crystal; system; theory; remark; per-cell infrared absorption intensity for light polarized normal to the surface [km/mol]
hydroxylated (101) face of α-cristobalite SiO₂ with 4.9 OH nm⁻² present as single silanols; band of the O-H stretch of OH bonded to Si and Zr (one mode per cell) at the reacting site before the step Zr-O-H* + HfCl4 → Zr-O-HfCl3* + HCl (earlier: ZrCl4 binds at O-H and loses Cl as HCl, then H2O replaces the grafted group's Cl with OH, releasing HCl (three times)), 1.6 nm² cell; DFT (PBEsol); not checked against measurements; 23